EAM (force field) run on TaPtCu intermetallic (P-6m2) finished: shear modulus (Hill average) = 36.61 GPa, Young's modulus (Hill average) = 101.9 GPa, elastic constant C11 = 205.5 GPa, elastic constant C12 = 136.3 GPa, elastic constant C13 = 105.0 GPa, elastic constant C33 = 329.2 GPa
mBEEF run on HfSc3Ta4Ga4 intermetallic (I4mm), -4.5% uniaxial strain along [100], other dimensions held finished: density of states within about 0.4 eV of the Fermi level = 0.733 states/eV per atom
WC run on NbMoRhAl intermetallic (P4mm) finished: computed band gap = 0.00 eV
MACE-MPA-0 (machine-learned potential) run on In2SMoO8 (Cmmm) finished: bulk modulus = 171 GPa
HSEsol run on Mn2Pd3Cu (P4/mmm) (remark: doubtful: it relaxed to a cell whose proportions differ from the given one's by over 8%) finished: volume = 14.2 Å³ per atom
DFT-PBEsol run on ScMoSnN (scandium molybdenum tin nitride) (P-6m2) finished: resistivity at 300 K = 28.0 μΩ cm
DFT-r2SCAN run on ordered ZnS0.2Se0.8 (R3m) (remark: without LO-TO splitting) finished: highest zone-center phonon frequency = 317 cm⁻¹
DFT-HSE06 run on HfScCu intermetallic (P4/nmm), on the lattice of HfTiCu finished: density of states within about 0.2 eV of the Fermi level = 0.447 states/eV per atom, spin polarisation near the Fermi level = 4.54 %, largest spin moment on one atom = 0.414 μB
DFT-r2SCAN run on CsBeBrCl2 (Cc) (remark: without LO-TO splitting) finished: highest zone-center phonon frequency = 600 cm⁻¹
DFT-PBEsol run on RuPt intermetallic (P4/mmm), +3.6% shear strain between [100] and [001] finished: density of states within about 0.2 eV of the Fermi level = 1.350 states/eV per atom, mean Fermi velocity = 4.780 10⁵ m/s, energy relative to the unstrained cell = 13.21 meV/atom, shear stress = 8.138 GPa
MS-PBEl run on Sr4TeSe3 (P4/mmm) finished: hole mass (harmonic mean over directions) = 0.450 m_e
DFT-HSE06 run on Al2 As1 B2 P3 (P3m1), +1.5% shear strain between [0001] and [11-20] finished: computed band gap = 0.67 eV
DFT-HSE06 run on CaZnP (calcium zinc phosphide) (C2/m), +3% uniaxial strain along [010] finished: computed band gap = 1.06 eV
DFT-PBEsol run on C1 Si5 (C2/m) finished: lowest optical phonon at the zone centre (negative if imaginary) = 106.3 cm⁻¹
r2SCAN+SOC run on W3Ru intermetallic (Immm) finished: formation energy = 0.17 eV per atom
PET-OMat-S (machine-learned potential) run on RbMgBi intermetallic (P4/nmm) finished: formation energy = -0.45 eV per atom